DFT results

HSEsol predicts that Ag2 Ba1 Se4 Si1 [I-42m, tetragonal] has a volume of 25.4 Å³/atom. GGA-PBE predicts that YMoSbO6 [P21] has a net moment of 0.00 μB/atom.